According to PET-MAD-S 1.6 (machine-learned potential), Li₂PbWO₆ (P4/m) has a volume of 12 Å³/atom.
At the WC level, CsMnCl₃ (R3̄m) (remark: not the ground state) shows a magnetic moment of 1.0 μB/atom.
According to PET-OMat-S (machine-learned potential), CuAu-I ordered InGaAs₂ (P4̄m2) (+1% [110] uniaxial strain) (remark: without LO-TO splitting) has a highest zone-center phonon of 228 cm-1.
At the PET-OMat-S (machine-learned potential) level, Zr₂CoNiIn (Cmmm) shows a bulk modulus of 128 GPa.
At the SevenNet-l3i5 (machine-learned potential) level, LiNbO3-type InFeO₃ (under biaxial strain of +2% in the (112̄0) plane, other dimensions fixed) (remark: not the ground state) shows an energy relative to the unstrained cell of 9.937 meV/atom and a mean in-plane stress, positive in tension of 6.463 GPa.
At the SevenNet-0 (machine-learned potential) level, TaSbS₅ (Amm2) (remark: doubtful: it relaxed to a cell whose proportions differ from the given one's by over 8%) shows a lowest optical phonon at the zone centre (negative if imaginary) of -98.55 cm⁻¹.
At the SevenNet-0 (machine-learned potential) level, Pb₂ZrSnO₆ (R3m) shows a lowest optical phonon at the zone centre (negative if imaginary) of -86.55 cm⁻¹.
According to LDA, Y₂Sc₄InN₇ (Cm) (-1.5% [100] uniaxial strain) has a longest distance from Sc to its first shell of neighbours of 2.306 Å and a mean transverse strain of 0.377 %.
According to PBE, MnCdO₂ (P4/mmm) (with the lattice vectors of MgCdO₂) has a density of states within about 0.2 eV of the Fermi level of 0.107 states/eV per atom, a spin polarisation near the Fermi level of 82.02 % and a largest spin moment on one atom of 4.479 μB.
According to PBEsol, a sheet of BaSb2Te4 has a mean in-plane Young's modulus of the sheet of 60.46 N/m.
At the SevenNet-l3i5 (machine-learned potential) level, InLiO (P4/mmm) (-0.75% biaxial strain in the (001) plane) (remark: without LO-TO splitting) shows a highest zone-center phonon of 423 cm-1.
At the PBE level, GaBP₂ (P4̄m2) (Pmm2-ordered, unlike-pair fraction 33%) shows a lattice constant a of 3.509 Å, a lattice constant c of 10.33 Å, a density of 3.720 g/cm³ and a mean distance to the nearest neighbour of 2.149 Å.
According to r²SCAN, Mg₃ZnSe₄ (P4̄3m) has an elastic constant C44 of 28.22 GPa, a Poisson's ratio (Hill average) of 0.334, a longitudinal speed of sound in a polycrystal of 4.623 km/s, a transverse speed of sound in a polycrystal of 2.306 km/s and an elastic Debye temperature of 262.1 K.
According to PBEsol, HfZrTi₂N₄ (Pmmm) (biaxial ε∥ = -0.8%, (010) plane) has a lattice constant a of 3.084 Å, a lattice constant b of 4.396 Å, a lattice constant c of 6.171 Å, a density of 8.367 g/cm³, a mean distance to the nearest neighbour of 2.174 Å and a shortest distance from Zr to its first shell of neighbours of 2.198 Å.
At the r²SCAN level, Na₃YBr₆ (Fm3̄m) shows a volume of 34 Å³/atom.
According to PET-OMat-S+D3(BJ) (machine-learned potential), InS (C2/m) (with the lattice vectors of InSe) has a lowest optical phonon at the zone centre (negative if imaginary) of 62.58 cm⁻¹.